beryllium-doped ZrO₂ in the polar Pca2_1 phase, Be on 6.25% of cation sites with compensating V_O on 3.12% of O sites, cell relaxed to zero stress, single Zr₃₀Be₂O₆₂ SQS, lowest-energy polarization inversion path found with no imposed uniformity, 32 f.u.
functional: HSE06 on r2SCAN+rVV10 geometries
calculated band gap E_g (at the transition state): 5.45 eV

Si-doped polar orthorhombic (Pca2_1) HfO₂ with Si on 6.25% of the cation sites and uncompensated vacancies on 1.56% of the O sites, fully relaxed Hf₃₀Si₂O₆₃ supercell, one special quasi-random structure
functional: HSE06 on r2SCAN+rVV10 geometries
remark: not checked against measurements
calculated band gap E_g (counting any defect levels): 2.46 eV

anatase-phase TiO₂ in which silicon replaces 1 of the titanium atoms in 8 formula units, coherently strained (001) film, biaxial ε_∥ = +2%, P4̄2m symmetry
functional: r2SCAN+rVV10
remark: not checked against measurements
calculated band gap E_g: 2.09 eV

anatase TiO₂:Be,F (1 Be replacing Ti, 2 F replacing O, 16-formula-unit cell), most stable of the configurations tested, unstressed, P1 space group
functional: DFT-PBEsol
remark: not checked against measurements
calculated band gap E_g: 2.15 eV

Mg-Ti co-doped wurtzite AlN with 25% Mg and 25% Ti on the cation sites, fully relaxed Al₂₄Mg₁₂Ti₁₂N₄₈ supercell, one special quasi-random structure
functional: HSE06 on r2SCAN+rVV10 geometries
remark: this method missed its lab check
calculated band gap E_g (counting any defect levels): 2.50 eV

layered hexagonal Al₀.₇₅Sc₀.₂₅N (layers constrained to be planar) co-doped with 8.33% Zn on the cation sublattice and 8.33% O on the anion sublattice, fully relaxed Al₃₂Sc₁₂Zn₄N₄₄O₄ supercell, one special quasi-random structure
functional: DFT-PBEsol
remark: the same calculation in HSE06 missed its lab check
calculated band gap E_g (counting any defect levels): 1.81 eV

polar orthorhombic (Pca21) HfO2 with Mg on 3.12% of the cation sites and compensating vacancies on 1.56% of the O sites, clamped to the polar phase's (111) plane at 0% biaxial strain, in its own lowest orientation, one quasi-random Hf31MgO63 cell
functional: HSE06 on r2SCAN+rVV10 geometries
remark: not checked against measurements
calculated band gap E_g (counting any defect levels): 5.37 eV

anatase-type TiO₂, (001) epilayer with +3% biaxial strain, sp. gr. P41212
functional: r2SCAN+rVV10
remark: not checked against measurements
calculated band gap E_g: 2.42 eV

tetragonal ZrO₂ (P42/nmc) in which yttrium takes 6.25% of the metal sites by successively filling neighboring metal planes normal to the polar phase's c axis and is compensated by vacancies at 1.56% of the oxygen positions, supercell of Zr₃₀Y₂O₆₃, σ_ij = 0 for all components
functional: DFT-HSE06
remark: not checked against measurements
calculated band gap E_g (counting any defect levels): 5.60 eV

monoclinic (P21/c) Hf0.5Zr0.5O2 with Ge on 3.12% of the cation sites and uncompensated vacancies on 3.12% of the O sites, stress-free, one quasi-random Zr16Hf15GeO62 cell
functional: HSE06 on r2SCAN+rVV10 geometries
remark: not checked against measurements
calculated band gap E_g (counting any defect levels): 2.75 eV

h-BN-like ZnO with 41.7% Cd substitution on the cation sublattice, layers constrained to be planar, fully relaxed Zn₂₈Cd₂₀O₄₈ supercell, one special quasi-random structure
functional: r2SCAN+rVV10
remark: the same calculation in HSE06 missed its lab check
calculated band gap E_g (counting any defect levels): 0.66 eV

Zn-Ge co-doped wurtzite AlN with 4.17% Zn and 4.17% Ge on the cation sites, fully relaxed Al₄₄Zn₂Ge₂N₄₈ supercell, one special quasi-random structure
functional: DFT-HSE06
remark: this method missed its lab check
calculated band gap E_g (counting any defect levels): 4.96 eV